compound	space group	case	theory	remark	maximum change in position of a host atom [Å]
Cd₂HgS₂Se	P3m1, #156	neutral V_Se, +1.6% biaxial strain in the (0001) plane of the ordered structure, 24-atom supercell	PBE	doubtful	1.803
ZrS2	P21/c	neutral Zr interstitial, 24-atom cell	PBEsol	-	0.400
β-V2O5	P21/m	neutral O interstitial, 28-atom cell	PBE+D3(BJ)	-	0.678
Ge₂Si₃	R-3m, #166	neutral Hᵢ, supercell of 30 atoms	PBEsol	-	0.454
Ba₂TiNbO₆	P4/mmm, #123	neutral Hᵢ, supercell of 30 atoms	r²SCAN	-	0.144
TiTaAl₆	Cmmm, #65	neutral Nᵢ, supercell of 32 atoms	LDA	-	0.103
Na₃AgS₂	Ibam, #72	neutral V_S, supercell of 24 atoms	r²SCAN	-	0.402
NiSb₂	Pnnm, #58	neutral Sbᵢ, supercell of 24 atoms	PBE	-	2.165
Ir2P	Fm-3m	neutral P interstitial, 24-atom cell	r²SCAN	-	0.112
La₄InSnGe₄	P4/m, #83	neutral Sn_Ge, supercell of 30 atoms	PBE	-	0.094
Mg₄ZrSnSi₂N₈	P1, #1	neutral V_N (site 8 of 8), supercell of 32 atoms	PBE	-	0.077
wurtzite MgS	P6₃mc, #186	neutral Oᵢ, +1.6% biaxial strain in the (0001) plane, 36-atom supercell	PBEsol	-	0.666
ZrCr2N3	Fmmm	neutral C interstitial, 24-atom cell	PBEsol	-	0.739
InGaZnO4	R3m	neutral Ga interstitial, 28-atom cell	r²SCAN	-	1.281
hetaerolite (ZnMn₂O₄)	-	neutral Liᵢ, supercell of 28 atoms	PBEsol	not the ground state	0.362
γ-GaSe	R3m	neutral Se interstitial, 28-atom cell	PBE+D3(BJ)	-	1.104
KAuS	Cmcm, #63	neutral Auᵢ, supercell of 24 atoms	r²SCAN	-	0.599
Co4GeSi3	R3	neutral N interstitial, 32-atom cell	PBEsol	doubtful	0.321
Ga₄AsP₃	P-43m, #215	neutral Oᵢ, supercell of 32 atoms	PBE	-	0.488
GaAl₂PAs₂	Cm, #8	neutral Cuᵢ, supercell of 36 atoms	r²SCAN	-	0.093
NbWMoSi₆	Fmm2, #42	neutral Bᵢ, supercell of 27 atoms	r²SCAN	-	0.253
gamma-MoC	-	neutral Bᵢ, supercell of 36 atoms	PBE	-	0.061
Mo2S3Te	P3m1	neutral O interstitial, 24-atom cell	PBE+D3(BJ)	-	0.448
cubic Ti₂C	-	neutral Cᵢ, supercell of 24 atoms	PBEsol	-	0.063